Computed values

Cs5AtBr4 (Immm) / r2SCAN+rVV10 shifted to the HSE06 gap / E_onset (direct absorption, α = 1/μm): 4.71 eV / calculated onset energy in excess of the band gap Eg: 0.20 eV / E_onset (direct absorption, α = 10/μm): 5.50 eV / 589 nm absorption coefficient due to k-conserving transitions: 0.00 per μm / η_max of an ideal 0.5 μm thick solar cell (direct transitions only): 0.0 %
C11H11NO3 (P-1) / r2SCAN+rVV10 shifted to the HSE06 gap / E_onset (direct absorption, α = 1/μm): 3.31 eV / calculated onset energy in excess of the band gap Eg: 0.02 eV / E_onset (direct absorption, α = 10/μm): 3.32 eV / 589 nm absorption coefficient due to k-conserving transitions: 0.00 per μm / η_max of an ideal 0.5 μm thick solar cell (direct transitions only): 2.2 %
Rb2CeCoO4 (I-4) / r2SCAN+U shifted to the HSE06 gap / E_onset (direct absorption, α = 1/μm): 2.86 eV / calculated onset energy in excess of the band gap Eg: 0.09 eV / E_onset (direct absorption, α = 10/μm): 3.06 eV / 589 nm absorption coefficient due to k-conserving transitions: 0.00 per μm / η_max of an ideal 0.5 μm thick solar cell (direct transitions only): 6.2 %
Sr2TeO5 (Cmcm) / r2SCAN shifted to the HSE06 gap / E_onset (direct absorption, α = 1/μm): 4.91 eV / calculated onset energy in excess of the band gap Eg: 0.96 eV / E_onset (direct absorption, α = 10/μm): 5.17 eV / 589 nm absorption coefficient due to k-conserving transitions: 0.00 per μm / η_max of an ideal 0.5 μm thick solar cell (direct transitions only): 0.0 %
TlMgMnCl5 (C2/c) / r2SCAN+U+rVV10 shifted to the HSE06 gap / E_onset (direct absorption, α = 1/μm): 5.39 eV / calculated onset energy in excess of the band gap Eg: 0.15 eV / E_onset (direct absorption, α = 10/μm): 5.72 eV / 589 nm absorption coefficient due to k-conserving transitions: 0.00 per μm / η_max of an ideal 0.5 μm thick solar cell (direct transitions only): 0.0 %
C30H28N2O14Zn3 (P-1) / r2SCAN+rVV10 shifted to the HSE06 gap / E_onset (direct absorption, α = 1/μm): 3.69 eV / calculated onset energy in excess of the band gap Eg: 0.16 eV / E_onset (direct absorption, α = 10/μm): 4.39 eV / 589 nm absorption coefficient due to k-conserving transitions: 0.00 per μm / η_max of an ideal 0.5 μm thick solar cell (direct transitions only): 0.4 %
BiKrF7 (P2_1/c) / r2SCAN+rVV10 shifted to the HSE06 gap / E_onset (direct absorption, α = 1/μm): 4.90 eV / calculated onset energy in excess of the band gap Eg: 0.16 eV / E_onset (direct absorption, α = 10/μm): 5.16 eV / 589 nm absorption coefficient due to k-conserving transitions: 0.00 per μm / η_max of an ideal 0.5 μm thick solar cell (direct transitions only): 0.0 %
SrSAt (C2/m) / r2SCAN shifted to the HSE06 gap with spin–orbit coupling / E_onset (direct absorption, α = 1/μm): 2.95 eV / calculated onset energy in excess of the band gap Eg: 0.05 eV / E_onset (direct absorption, α = 10/μm): 3.13 eV / 589 nm absorption coefficient due to k-conserving transitions: 0.00 per μm / η_max of an ideal 0.5 μm thick solar cell (direct transitions only): 5.1 %
SrMn(PO4)2 (P-3) / r2SCAN+U shifted to the HSE06 gap / E_onset (direct absorption, α = 1/μm): 3.56 eV / calculated onset energy in excess of the band gap Eg: 0.07 eV / E_onset (direct absorption, α = 10/μm): 3.59 eV / 589 nm absorption coefficient due to k-conserving transitions: 0.00 per μm / η_max of an ideal 0.5 μm thick solar cell (direct transitions only): 1.0 %
K2InI3 (Immm) / r2SCAN+rVV10 shifted to the HSE06 gap / E_onset (direct absorption, α = 1/μm): 3.28 eV / calculated onset energy in excess of the band gap Eg: 0.05 eV / E_onset (direct absorption, α = 10/μm): 3.31 eV / 589 nm absorption coefficient due to k-conserving transitions: 0.00 per μm / η_max of an ideal 0.5 μm thick solar cell (direct transitions only): 2.4 %
Tl2SrV2O7 (R32) / r2SCAN shifted to the HSE06 gap / E_onset (direct absorption, α = 1/μm): 3.93 eV / calculated onset energy in excess of the band gap Eg: 0.51 eV / E_onset (direct absorption, α = 10/μm): 4.24 eV / 589 nm absorption coefficient due to k-conserving transitions: 0.00 per μm / η_max of an ideal 0.5 μm thick solar cell (direct transitions only): 0.3 %
MgSn2O2(PO4)2 (Fdd2) / r2SCAN shifted to the HSE06 gap / E_onset (direct absorption, α = 1/μm): 5.05 eV / calculated onset energy in excess of the band gap Eg: 0.27 eV / E_onset (direct absorption, α = 10/μm): 6.37 eV / 589 nm absorption coefficient due to k-conserving transitions: 0.00 per μm / η_max of an ideal 0.5 μm thick solar cell (direct transitions only): 0.0 %
Sr4Hf3O10 (Cmce) / r2SCAN shifted to the HSE06 gap / E_onset (direct absorption, α = 1/μm): 5.86 eV / calculated onset energy in excess of the band gap Eg: 0.10 eV / E_onset (direct absorption, α = 10/μm): 6.21 eV / 589 nm absorption coefficient due to k-conserving transitions: 0.00 per μm / η_max of an ideal 0.5 μm thick solar cell (direct transitions only): 0.0 %
CaMgSnCl6 (P-31c) / r2SCAN+rVV10 shifted to the HSE06 gap / E_onset (direct absorption, α = 1/μm): 4.51 eV / calculated onset energy in excess of the band gap Eg: 0.07 eV / E_onset (direct absorption, α = 10/μm): 4.69 eV / 589 nm absorption coefficient due to k-conserving transitions: 0.00 per μm / η_max of an ideal 0.5 μm thick solar cell (direct transitions only): 0.0 %
Ag2UBr6 (R-3) / r2SCAN+U shifted to the HSE06 gap / E_onset (direct absorption, α = 1/μm): 2.86 eV / calculated onset energy in excess of the band gap Eg: 0.06 eV / E_onset (direct absorption, α = 10/μm): 4.17 eV / 589 nm absorption coefficient due to k-conserving transitions: 0.00 per μm / η_max of an ideal 0.5 μm thick solar cell (direct transitions only): 5.3 %
NaCa2LaO4 (P2/m) / r2SCAN shifted to the HSE06 gap / E_onset (direct absorption, α = 1/μm): 4.93 eV / calculated onset energy in excess of the band gap Eg: 0.74 eV / E_onset (direct absorption, α = 10/μm): 5.72 eV / 589 nm absorption coefficient due to k-conserving transitions: 0.00 per μm / η_max of an ideal 0.5 μm thick solar cell (direct transitions only): 0.0 %
(NO)(SO3Cl) (P2_1/c) / r2SCAN+rVV10 shifted to the HSE06 gap / E_onset (direct absorption, α = 1/μm): 3.38 eV / calculated onset energy in excess of the band gap Eg: 0.00 eV / E_onset (direct absorption, α = 10/μm): 3.39 eV / 589 nm absorption coefficient due to k-conserving transitions: 0.00 per μm / η_max of an ideal 0.5 μm thick solar cell (direct transitions only): 1.8 %
Cu(C3H4O3N)2·2H2O (P-1) / r2SCAN+rVV10 shifted to the HSE06 gap / E_onset (direct absorption, α = 1/μm): 5.54 eV / calculated onset energy in excess of the band gap Eg: 1.38 eV / E_onset (direct absorption, α = 10/μm): 5.69 eV / 589 nm absorption coefficient due to k-conserving transitions: 0.00 per μm / η_max of an ideal 0.5 μm thick solar cell (direct transitions only): 0.0 %
Li3Mg2OsO6 (C2/m) / r2SCAN shifted to the HSE06 gap / E_onset (direct absorption, α = 1/μm): 2.93 eV / calculated onset energy in excess of the band gap Eg: 0.17 eV / E_onset (direct absorption, α = 10/μm): 3.14 eV / 589 nm absorption coefficient due to k-conserving transitions: 0.00 per μm / η_max of an ideal 0.5 μm thick solar cell (direct transitions only): 4.3 %
C4H4Li2O6 (Cc) / r2SCAN+rVV10 shifted to the HSE06 gap / E_onset (direct absorption, α = 1/μm): 6.30 eV / calculated onset energy in excess of the band gap Eg: 0.06 eV / E_onset (direct absorption, α = 10/μm): 6.66 eV / 589 nm absorption coefficient due to k-conserving transitions: 0.00 per μm / η_max of an ideal 0.5 μm thick solar cell (direct transitions only): 0.0 %
Li10ZnP4S16 (P1) / r2SCAN shifted to the HSE06 gap / E_onset (direct absorption, α = 1/μm): 4.12 eV / calculated onset energy in excess of the band gap Eg: 0.29 eV / E_onset (direct absorption, α = 10/μm): 4.84 eV / 589 nm absorption coefficient due to k-conserving transitions: 0.00 per μm / η_max of an ideal 0.5 μm thick solar cell (direct transitions only): 0.0 %
CaHg2Cl6 (P-1) / r2SCAN+rVV10 shifted to the HSE06 gap / E_onset (direct absorption, α = 1/μm): 4.37 eV / calculated onset energy in excess of the band gap Eg: 0.38 eV / E_onset (direct absorption, α = 10/μm): 4.93 eV / 589 nm absorption coefficient due to k-conserving transitions: 0.00 per μm / η_max of an ideal 0.5 μm thick solar cell (direct transitions only): 0.0 %
Li4ZrF8 (Pnma) / r2SCAN shifted to the HSE06 gap / E_onset (direct absorption, α = 1/μm): 8.76 eV / calculated onset energy in excess of the band gap Eg: 0.24 eV / E_onset (direct absorption, α = 10/μm): 9.12 eV / 589 nm absorption coefficient due to k-conserving transitions: 0.00 per μm / η_max of an ideal 0.5 μm thick solar cell (direct transitions only): 0.0 %
perovskite YGaO3 (Pnma) / r2SCAN shifted to the HSE06 gap / E_onset (direct absorption, α = 1/μm): 5.87 eV / calculated onset energy in excess of the band gap Eg: 0.05 eV / E_onset (direct absorption, α = 10/μm): 6.41 eV / 589 nm absorption coefficient due to k-conserving transitions: 0.00 per μm / η_max of an ideal 0.5 μm thick solar cell (direct transitions only): 0.0 %